Calculated properties

thermal ALD of Cu on Cu(111) from Cu(P(CH3)3)Cp, then O2, then H2, doses: 10 Pa for 2 s then 100 Pa for 10 s then 100 Pa for 10 s, with 5 s purges by a mean-field microkinetic model on rev-vdW-DF2 (worse than guessing on published processes) (remark: this model missed its lab check; the precursor already loosens a ligand as it lands; the model has no sink for the precursor's carbon, so any that stays limits growth; saturation is unsure, as dense layers rebuild the surface; no growth of Cu, with solid C favoured; that may be false, as this functional puts deposition too far uphill) -> net growth per cycle of copper at a deposition temperature of 100 °C 0.025 atoms/nm²